DFT results

crystal & symmetry & functional & remark & result \\
\hline
CF2OS & P21/c & r²SCAN+rVV10 & - & calculated band gap 3.59 eV \\
Li2CsICl2 & I-42m & AM05 & - & calculated smallest direct gap 4.553 eV \\
RuFeNi4 & Pmmm & SevenNet-0 (machine-learned potential) & without LO-TO splitting & top optical phonon 251 cm-1 \\
Na6O2ClBr & Cmmm & MACE-MPA-0 (machine-learned potential) & - & shear modulus (Hill average) 20.65 GPa; Young's modulus (Hill average) 48.84 GPa; Poisson's ratio (Hill average) 0.183; longitudinal speed of sound in a polycrystal 4.744 km/s; transverse speed of sound in a polycrystal 2.956 km/s; elastic Debye temperature 357.0 K \\
TaNbIr & Fmmm & DFT (PBEsol) & - & calculated band gap 0.00 eV \\
Cr$_{2}$Co$_{5}$Ni & I4/mmm & AM05 & - & density of states within about 0.2 eV of the Fermi level 1.700 states/eV per atom; spin polarisation near the Fermi level 23.45 %; largest spin moment on one atom 0.758 μB \\
Ti2WAl3 & Cmmm & PET-OMat-S (machine-learned potential) & - & volume 15.9 Å³/atom \\
Pd$_{3}$InSn$_{2}$ & P$\bar{6}$m2 & DFT-LDA & doubtful: it includes the strain energy of another functional's geometry & energy of formation -0.45 eV/atom \\
Hf$_{2}$BiAs & R$\bar{3}$m & HSE06 hybrid DFT & - & density of states within about 0.2 eV of the Fermi level 0.333 states/eV per atom; mean Fermi velocity 4.879 10⁵ m/s \\
YRh2AlGe & P4/nmm & r2SCAN meta-GGA & - & energy of formation -1.00 eV/atom \\
Ir$_{3}$Ni & R$\bar{3}$m & DFT (PBEsol) & - & density of states within about 0.2 eV of the Fermi level 1.281 states/eV per atom; mean Fermi velocity 4.054 10⁵ m/s; spin polarisation near the Fermi level -3.84 %; largest spin moment on one atom 0.087 μB \\
Ag$_{4}$Y$_{3}$SbO$_{4}$S$_{4}$ & I4mm & DFT (PBEsol) & - & mean electron mass 0.48 m_e \\